DFT results

gaseous TeCl⁺, triplet, cation of: tellurium monochloride
functional: ωB97X-D3(BJ)
R_Te–Cl: 2.210 Å

gaseous TeCl(NEt2)
functional: PBE0-D3(BJ)
R(Te-Cl), central atom-ligand: 2.388 Å
R(Te-N), central atom-ligand: 1.965 Å
intrinsic atomic orbital partial charge on the central tellurium: 0.58 e
atoms-in-molecules (AIM) charge of the central Te atom: 0.89 e